| Formula | Symmetry | Case | Theory | Remark | Formation energy [eV] |
|---|---|---|---|---|---|
| IrCu | P4/mmm | neutral Cu vacancy, 32-atom cell, Cu-rich | r²SCAN | - | 1.50 |
| Na5Cd2As3 | I4/mmm | neutral Cd vacancy, 30-atom cell, from the pure elements | r²SCAN | - | 1.82 |
| TaNbS₂F₄ | P4/mmm | neutral Ta self-interstitial (Taᵢ), 32-atom cell, chemical potentials of the pure elements | PET-OMAD-S (machine-learned potential) | - | 1.27 |
| LaAuAl₃ | I4mm | neutral La vacancy (V_{La}), 25-atom cell, chemical potentials of the pure elements | PET-OMat-S (machine-learned potential) | - | 3.83 |
| IrRh2Al3 | Cmmm | neutral C interstitial, 24-atom cell, from the pure elements | MACE-MPA-0 (machine-learned potential) | - | 4.06 |
| Mg₃ZnO₄ | Pmmm | neutral Mg vacancy (V_{Mg}) (site 1 of 2), 32-atom cell, chemical potentials of the pure elements | MACE-MPA-0 (machine-learned potential) | - | 5.99 |
| RhNiAl₂ | P4/mmm | neutral Ni-on-Rh antisite defect (Ni_{Rh}), 32-atom cell, chemical potentials of the pure elements | GGA-PBEsol | - | 0.89 |
| Mg₄GeSiO₈ | P3m1 | neutral Mg vacancy (V_{Mg}) (site 1 of 2), 28-atom cell, chemical potentials of the pure elements | r2SCAN+D3(BJ) | doubtful: it includes the strain energy of another functional's geometry | 9.41 |
| Mg3Cu2As2Te | P4/mmm | neutral Te vacancy, 32-atom cell, from the pure elements | PET-OMat-S (machine-learned potential) | - | 2.04 |
| rock-salt ScAs | Fm-3m | neutral Cu interstitial, 32-atom cell, Sc-rich | r²SCAN | - | 0.89 |
| NbSiAs | P4/nmm | neutral Nb vacancy (V_{Nb}), 24-atom cell, chemical potentials of the pure elements | PET-OMAD-S (machine-learned potential) | - | 3.72 |
| MgZnSiO₄ | Imma | neutral O self-interstitial (Oᵢ), 28-atom cell, chemical potentials of the pure elements | optB88-vdW | doubtful: it includes the strain energy of another functional's geometry | 1.29 |